Calculated properties

Formula, System, Theory, Remark, "Reaction energy E_rxn, non-interacting separate adsorbates [eV]"
splitting of surface-bound Ni(CH2CHCH2) into surface-bound Ni(CH2CHCH) and H on the Al/Ni-terminated (110) face of NiAl already carrying 6.4 Al(CH3) adsorbates per square nanometer, simulation cell of 0.94 nm² in the surface plane, rev-vdW-DF2, "this method puts whole depositions too far uphill; the layer rearranges into a higher form than its reference, and a lower one may exist; an adsorbed state may be short-lived", 1.05
direct dissociation of CF* to adsorbed C and adsorbed F over Ir(211), -, r2SCAN+rVV10//rev-vdW-DF2, not checked against measurements, -0.34